Simulation summary

* beta-Ga2O3, Hf–vacancy complex (Hf_Ga–V_Ga), 4-fold O-coordinated Ga site (mean distance 1.84 Å) and 4-fold O-coordinated Ga site (mean distance 1.84 Å), total magnetic moment 1 μB for q = -1 and 0 μB for q = -2, metastable configuration for q = -1: DFT-r2SCAN (remark: it has rearranged away from the named sites; one charge is never the lowest (negative U); such barriers missed their lab check, and real ones can be far lower) classical electron capture barrier at charge -1 from the configuration coordinate diagram 0.28 eV
* monoclinic ZrO2, Ta–O complex (Ta_Zr–O_i), charge 0, spin 1/2, about C1 symmetry, nucleus: Zr with 8 O at 2.05 to 2.39 Å, 2.19 Å from the atom with the most spin: DFT-HSE06 (remark: this charge is never the stable one) ⁹¹Zr quadrupole coupling constant C_Q 21.5 MHz, asymmetry of the EFG tensor 0.61, atomic spin population (Voronoi partitioning) -0.015 electrons, local s-channel spin population (PAW-sphere projection) -0.003 electrons, p contribution to the site's PAW-sphere spin magnetisation -0.001 electrons, integrated d spin density inside the atomic PAW sphere -0.011 electrons
* aqueous conversion of [Hf(C7H3NO4)(OH)2(H2O)2] (pentagonal bipyramidal, singlet, ligand bound by 2 carboxyl O and 1 ring N) to [Hf(C7H3NO4)(OH)2(H2O)3] (dodecahedral, singlet, ligand bound by 2 carboxyl O and 1 ring N), balanced by liquid water; ligand, in any protonation state: dipicolinate: r2SCAN-D4/SMD//B3LYP-D4 with no outer waters (remark: not checked against measurements) standard Gibbs energy change (ΔG°, 25 °C) 19.5 kJ/mol
* wurtzite AlN (P63mc), B on Al's site next to interstitial N, charge 0, spin 1/2, about Cs symmetry: PBEsol on HSE06 geometries spin population summed over all Al atoms 0.08 electrons, spin population summed over all B atoms 0.00 electrons, spin population summed over all N atoms 0.92 electrons
* bare monoclinic HfO2(001), surface Hf atom (bonded to 6 O, and to Cl of the adsorbate; 1.1 Å below the adsorbate-free surface's top heavy atom) beside intact adsorbed HfCl4, coverage 0.95 per nm²: PBEsol ΔSCF on r2SCAN+rVV10 geometries (remark: its lab check passed, but had no case like this; the surface is metastable, as it has a lower form; partly dissociated, with a bond stretched by over 18%; its calibration, in a metal, may not carry over; a bond of the surface opens; less sure for a transition metal in a compound) Hf 4f7/2 binding energy (referenced to the vacuum level of the adsorbate-free surface, calibrated to one measured line) 21.90 eV
* transgranular (lattice) diffusion of Ti in fcc Rh: RPBE (remark: the same calculation in r2SCAN missed its lab check) Q (formation + migration) 3.46 eV
* adsorbed H2O2 on Ir(111) with preadsorbed PF3 at 2.9 per nm², slab area 1.03 × 10⁻¹⁴ cm² per cell: r2SCAN+rVV10//rev-vdW-DF2 (remark: the same calculation in rev-vdW-DF2 missed its lab check on clean surfaces) adsorbate binding energy (negative = attractive) -0.86 eV, shift in adsorption energy vs. the clean surface (positive if weaker) -0.02 eV
* bimolecular gas-phase exchange WH3(O)Cl + AlH3 → WH4(O) + AlH2Cl: PW6B95-D3(BJ)//ωB97X-D3(BJ) (remark: not checked against measurements) heat of reaction ΔH at 298 K 33.3 kJ/mol
* α-quartz SiO2(10-10) with 7.6 vicinal silanols per nm², etch step (*O)3SiF + HF(g) + NH3(g) → (*O)2SiF2 + *OH + NH3(g) (HF breaking the Si-O back bond, with NH3 as the proton's relay), simulation box with 1.31 nm² in-plane area: HSE06-D3(BJ)//r2SCAN+rVV10 (remark: not checked against measurements; the reference surface relaxed to a lower form) energy of the separated products relative to the separated reactants 0.23 eV, overall reaction energy at the best site identified (reactants and products both separated) -0.27 eV, reaction energy from separated reactants to adsorbed products -0.13 eV
* the gas-phase silylation Cu(iPr-amd) + SiH2Cl2 → Cu(SiHCl2) + HiPr-amd, HiPr-amd: N,N'-diisopropylacetamidine, iPr-amd: N,N'-diisopropylacetamidinate: transition-state theory with Eckart tunneling on PW6B95-D3(BJ)//ωB97X-D3(BJ) (remark: not checked against measurements; overstated, as the saddle lies below the reactants; the pair may be trapped as a complex) base-10 logarithm of the limiting high-pressure rate constant k_∞ in cm³ molecule⁻¹ s⁻¹ at 100 °C -11.5, base-10 logarithm of the limiting high-pressure rate constant k_∞ in cm³ molecule⁻¹ s⁻¹ at 200 °C -12.4, base-10 logarithm of the limiting high-pressure rate constant k_∞ in cm³ molecule⁻¹ s⁻¹ at 300 °C -12.9, base-10 logarithm of the limiting high-pressure rate constant k_∞ in cm³ molecule⁻¹ s⁻¹ at 400 °C -13.2
* tetragonal TiSrO3, Co dopant on a Ti site, charge -1, spin 2, about C1 symmetry, nucleus: O with 1 Co at 1.85 Å, 1 Ti at 2.05 Å and 3 Sr at 2.64 to 2.78 Å, 1.85 Å from the atom with the most spin: PBEsol on HSE06 geometries (remark: the ground state is unsure; some of the distortion may be the host's own) ¹⁷O isotropic hyperfine coupling constant -16.2 MHz, axial component of the ¹⁷O hyperfine tensor, (A∥ − A_iso)/2 -0.42 MHz, C_Q(¹⁷O) -1.24 MHz, atomic spin population (Voronoi partitioning) 0.343 electrons
* CuAl2 (I4/mcm), Sc migration by the vacancy mechanism, on Al's site, paired with a vacancy of Al: PBEsol on r2SCAN geometries (remark: not checked against measurements; an upper bound; activation energies built on it missed their lab check) migration barrier within the (110) plane 1.69 eV, upper limit on the migration energy for diffusion in all three dimensions 2.42 eV, highest saddle-point energy for solute jumps, relative to the most stable solute–vacancy pair 1.46 eV